First-principles data

1. Mo (Im-3m), uniaxial tension along [100] superimposed on a constant hydrostatic pressure of 4 GPa, other stress components relaxed, stress and strain relative to the hydrostatic state: DFT (r2SCAN) enthalpy change ΔH at a tensile strain of 1% 2.0 meV per atom, enthalpy change ΔH at a tensile strain of 2.5% 12.0 meV per atom, enthalpy change ΔH at a tensile strain of 5% 46.1 meV per atom, enthalpy change ΔH at a tensile strain of 7.5% 98.1 meV per atom, enthalpy change ΔH at a tensile strain of 10% 163.0 meV per atom, enthalpy change ΔH at a tensile strain of 12.5% 235.2 meV per atom
2. CoSi2 (Fm-3m), fluorite-type structure, under a constant hydrostatic pressure of 4 GPa, in tension along [100], other stresses relaxed, stress and strain counted from the hydrostatic state: DFT (r2SCAN) (remark: run without spin, though a magnetic state lies lower at the highest stress; past the first instability in r2SCAN) enthalpy change ΔH at a tensile strain of 60% 1136.1 meV per atom, enthalpy change ΔH at a tensile strain of 62.5% 1207.5 meV per atom, enthalpy change ΔH at a tensile strain of 65% 1278.4 meV per atom, enthalpy change ΔH at a tensile strain of 67.5% 1348.4 meV per atom
3. Si2W (I4/mmm), C11b lattice, tensile axis [001], 8 GPa isotropic pressure maintained, all other σij relaxed, σ and ε taken from the pressurized state: DFT (r2SCAN) enthalpy change ΔH at a tensile strain of 1% 2.4 meV per atom, enthalpy change ΔH at a tensile strain of 2.5% 14.3 meV per atom, enthalpy change ΔH at a tensile strain of 5% 52.8 meV per atom, enthalpy change ΔH at a tensile strain of 7.5% 109.8 meV per atom
4. AlRu (Pm-3m), shear plane (110), shear direction [001], constant isotropic confining pressure 4 GPa, all other stresses relaxed, stress and strain zeroed after pressurization: DFT (r2SCAN) (remark: run without spin, though a magnetic state lies lower at the highest stress) strain enthalpy ΔH at shear strain γ = 1.4% 1.1 meV per atom, strain enthalpy ΔH at shear strain γ = 3.5% 7.0 meV per atom, strain enthalpy ΔH at shear strain γ = 7% 27.6 meV per atom, strain enthalpy ΔH at shear strain γ = 10.5% 60.6 meV per atom, strain enthalpy ΔH at shear strain γ = 14% 103.6 meV per atom, strain enthalpy ΔH at shear strain γ = 17.5% 153.8 meV per atom
5. Si (Fd-3m), uniaxial tension along [111] superimposed on a constant hydrostatic pressure of 4 GPa, other stress components relaxed, stress and strain relative to the hydrostatic state: DFT (r2SCAN) enthalpy change ΔH at a tensile strain of 1% 1.2 meV per atom, enthalpy change ΔH at a tensile strain of 2.5% 7.6 meV per atom, enthalpy change ΔH at a tensile strain of 5% 29.9 meV per atom, enthalpy change ΔH at a tensile strain of 7.5% 65.5 meV per atom, enthalpy change ΔH at a tensile strain of 10% 113.2 meV per atom, enthalpy change ΔH at a tensile strain of 12.5% 171.2 meV per atom
6. AsGa (F-43m), (111)[11-2] shear test under a steady hydrostatic tensile preload of 2 GPa, otherwise free to deform, stress and strain zeroed after preloading: DFT (r2SCAN) strain enthalpy ΔH at shear strain γ = 42% 301.8 meV per atom, strain enthalpy ΔH at shear strain γ = 45.5% 336.8 meV per atom, strain enthalpy ΔH at shear strain γ = 49% 370.8 meV per atom, strain enthalpy ΔH at shear strain γ = 52.5% 403.9 meV per atom
7. Ir (Fm-3m), under a constant hydrostatic pressure of 4 GPa, in tension along [111], other stresses relaxed, stress and strain counted from the hydrostatic state: DFT (r2SCAN) (remark: past the first instability in r2SCAN) enthalpy change ΔH at a tensile strain of 10% 232.5 meV per atom, enthalpy change ΔH at a tensile strain of 12.5% 336.4 meV per atom, enthalpy change ΔH at a tensile strain of 15% 445.9 meV per atom, enthalpy change ΔH at a tensile strain of 17.5% 557.3 meV per atom, enthalpy change ΔH at a tensile strain of 20% 668.4 meV per atom, enthalpy change ΔH at a tensile strain of 22.5% 777.1 meV per atom
8. NTi (Fm-3m), uniaxial tension along [100] superimposed on a constant hydrostatic pressure of 4 GPa, other stress components relaxed, stress and strain relative to the hydrostatic state: DFT (r2SCAN) (remark: past the first instability in r2SCAN) enthalpy change ΔH at a tensile strain of 10% 121.8 meV per atom, enthalpy change ΔH at a tensile strain of 12.5% 172.5 meV per atom, enthalpy change ΔH at a tensile strain of 15% 224.6 meV per atom, enthalpy change ΔH at a tensile strain of 17.5% 276.4 meV per atom, enthalpy change ΔH at a tensile strain of 20% 326.5 meV per atom
9. Al (Fm-3m), uniaxial tension along [111] superimposed on a constant hydrostatic pressure of 4 GPa, other stress components relaxed, stress and strain relative to the hydrostatic state: DFT (r2SCAN) (remark: past the first instability in r2SCAN) enthalpy change ΔH at a tensile strain of 17.5% 146.4 meV per atom, enthalpy change ΔH at a tensile strain of 20% 180.7 meV per atom, enthalpy change ΔH at a tensile strain of 22.5% 215.9 meV per atom, enthalpy change ΔH at a tensile strain of 25% 251.7 meV per atom, enthalpy change ΔH at a tensile strain of 27.5% 287.5 meV per atom, enthalpy change ΔH at a tensile strain of 30% 323.0 meV per atom
10. AlN (P63mc), wurtzite structure, under a constant hydrostatic tension of 2 GPa, in tension along [2-1-10], other stresses relaxed, stress and strain counted from the hydrostatic state: DFT (r2SCAN) enthalpy change ΔH at a tensile strain of 15% 189.4 meV per atom, enthalpy change ΔH at a tensile strain of 17.5% 243.4 meV per atom, enthalpy change ΔH at a tensile strain of 18.2% 257.9 meV per atom, enthalpy change ΔH at a tensile strain of 18.8% 270.7 meV per atom
11. Ru (P63/mmc), uniaxial tension along [2-1-10] superimposed on a constant hydrostatic pressure of 4 GPa, other stress components relaxed, stress and strain relative to the hydrostatic state: DFT (r2SCAN) enthalpy change ΔH at a tensile strain of 1% 2.1 meV per atom, enthalpy change ΔH at a tensile strain of 2.5% 12.6 meV per atom, enthalpy change ΔH at a tensile strain of 5% 46.8 meV per atom, enthalpy change ΔH at a tensile strain of 7.5% 96.6 meV per atom, enthalpy change ΔH at a tensile strain of 10% 156.0 meV per atom, enthalpy change ΔH at a tensile strain of 12.5% 219.1 meV per atom
12. Cu (Fm-3m), uniaxial tension along [100] superimposed on a constant hydrostatic pressure of 8 GPa, other stress components relaxed, stress and strain relative to the hydrostatic state: DFT (r2SCAN) (remark: past the first instability in r2SCAN) enthalpy change ΔH at a tensile strain of 10% 38.2 meV per atom, enthalpy change ΔH at a tensile strain of 12.5% 60.6 meV per atom, enthalpy change ΔH at a tensile strain of 15% 88.1 meV per atom, enthalpy change ΔH at a tensile strain of 17.5% 120.6 meV per atom, enthalpy change ΔH at a tensile strain of 20% 157.5 meV per atom, enthalpy change ΔH at a tensile strain of 22.5% 198.4 meV per atom
13. W (Im-3m), (112)[-1-11] shear test under a steady hydrostatic tensile preload of 2 GPa, otherwise free to deform, stress and strain zeroed after preloading: DFT (r2SCAN) strain enthalpy ΔH at shear strain γ = 19.2% 241.4 meV per atom, strain enthalpy ΔH at shear strain γ = 21% 273.7 meV per atom
14. Ta (Im-3m), shear plane (112), shear direction [-1-11], constant isotropic confining pressure 8 GPa, all other stresses relaxed, stress and strain zeroed after pressurization: DFT (r2SCAN) (remark: past the first instability in r2SCAN) strain enthalpy ΔH at shear strain γ = 17.5% 86.7 meV per atom, strain enthalpy ΔH at shear strain γ = 19.5% 102.2 meV per atom, strain enthalpy ΔH at shear strain γ = 21% 114.0 meV per atom, strain enthalpy ΔH at shear strain γ = 22.8% 127.6 meV per atom, strain enthalpy ΔH at shear strain γ = 24.5% 140.5 meV per atom
15. Ge (Fd-3m), uniaxial tension along [100] superimposed on a constant hydrostatic pressure of 8 GPa, other stress components relaxed, stress and strain relative to the hydrostatic state: DFT (r2SCAN) enthalpy change ΔH at a tensile strain of 15% 169.6 meV per atom, enthalpy change ΔH at a tensile strain of 17.5% 226.1 meV per atom, enthalpy change ΔH at a tensile strain of 20% 287.0 meV per atom